Calculated properties

Calculations on ErReSi3 (#194) with r²SCAN (remark: 4f moments left out) yield a net spin moment of 0.00 μB per atom.
With r²SCAN, we obtain for SrLaCrTcO6 (#146) a net spin moment of 0.00 μB per atom.
Calculations on V3AsN (#63) with r2SCAN+rVV10 yield a net spin moment of 0.00 μB per atom.
Calculations on KCa2Cd2P3 (#166) with r2SCAN+rVV10 yield a net spin moment of 0.00 μB per atom.
Calculations on RbFePdF6 (#216) with r2SCAN+U yield a net spin moment of 0.33 μB per atom.
With r2SCAN+rVV10, we obtain for Ti2AlN (#194) a net spin moment of 0.00 μB per atom.
With r2SCAN+rVV10, we obtain for LaHCl2 (#194) a net spin moment of 0.00 μB per atom.
With r²SCAN, we obtain for AgHgSBr (#26) a net spin moment of 0.00 μB per atom.
With GGA-PBE, we obtain for SrMg2Sb2 (P-3m1) a net spin moment of 0.00 μB per atom.
With r2SCAN+D3, we obtain for C2H4O2Se (#4) a net spin moment of 0.00 μB per atom.
Calculations on RhPt4Al3 (Pbam) with GGA-PBE yield a net spin moment of 0.00 μB per atom.
With r²SCAN, we obtain for RbInH2 (Pmma) a net spin moment of 0.00 μB per atom.
With r²SCAN, we obtain for Sr2CaO3 (#15) a net spin moment of 0.00 μB per atom.
With r²SCAN, we obtain for WAlB MAB phase a net spin moment of 0.00 μB per atom.
With r²SCAN, we obtain for Sr2Mn2FeCuP4 (#49) a net spin moment of 0.00 μB per atom.
Calculations on Al2SiO2N2 (#11) with r²SCAN yield a net spin moment of 0.00 μB per atom.
Calculations on BaSrPBr (#160) with r²SCAN yield a net spin moment of 0.00 μB per atom.
With r2SCAN+rVV10, we obtain for GdCu2I5 (#15) a net spin moment of 0.88 μB per atom.
Calculations on Rb2TlTaS4 (I-42m) with r2SCAN+rVV10 yield a net spin moment of 0.00 μB per atom.
With r²SCAN, we obtain for Mn2SnSe4 (#12) a net spin moment of 0.00 μB per atom.
Calculations on YbAcBe2Si2 (P63/mmc) with r²SCAN yield a net spin moment of 0.13 μB per atom.
With r²SCAN, we obtain for MnCrO3 (#9) (remark: the magnetic order is undecided) a net spin moment of 0.00 μB per atom.
With r²SCAN, we obtain for CsCl-type YIn a net spin moment of 0.00 μB per atom.
With r²SCAN, we obtain for LiLu2Cl6 (#12) a net spin moment of 0.00 μB per atom.